Calculated properties

rutile SnO2 (P42/mnm), N(O)–Sb(Sn) pair, charge +1, spin 1/2, about Cs symmetry, nucleus: Sn with 5 O at 2.04 to 2.13 Å and 1 N at 2.14 Å, 2.14 Å from the atom with the most spin
functional: HSE06
remark: the isotropic part lacks core polarization
principal ¹¹⁹Sn hyperfine coupling constant of smallest magnitude: 299 MHz
intermediate-magnitude principal value of the ¹¹⁹Sn hyperfine tensor: 301 MHz
largest-magnitude principal value of the ¹¹⁹Sn hyperfine tensor: 329 MHz

hexagonal La2O3, V(O)–H(i) pair, charge -3, spin 1, on the O site with 4 La at a mean 2.39 Å, about C3v symmetry, nucleus: H with 4 La at 2.28 to 2.38 Å, part of the defect, 2.28 Å from the atom with the most spin
functional: DD-PBE0 on HSE06 geometries
remark: not fully relaxed
A_iso(¹H): -2.72 MHz
¹H dipolar hyperfine coupling T (A∥ = a_iso + 2T): -0.49 MHz
∫(ρ↑ − ρ↓) dV over the atom's Voronoi cell: 0.042 electrons

amorphous In-Zn oxide (In:Zn = 2:1), O atom (of a hydroxyl; neighbours In at 2.22 Å (which has 5 O), In at 2.30 Å (5 O), In at 2.44 Å (6 O); H at 0.975 Å; 0.98 Å from the defect) at two interstitial H from a split H2 (charge 0; as one H on metal and a hydroxyl; the metals nearest to either H are Zn at 1.7 Å, In at 2.1 Å, In at 2.6 Å, In at 2.8 Å and In at 2.9 Å)
functional: r2SCAN ΔSCF
remark: a learned potential made the glass
XPS chemical shift ΔEb of the O 1s level relative to its mean in the defect-free film: 1.61 eV

dissociation of adsorbed HI into adsorbed H and I on Ru(0001) with 2.9 preadsorbed PF3 per nm², surface cell area 1.02 nm²
functional: RPBE//rev-vdW-DF2
remark: any barrier to entering the layer is left out; the saddle is mainly another motion than the bond's breaking
transition-state energy referenced to the vapour-phase reactant: -0.12 eV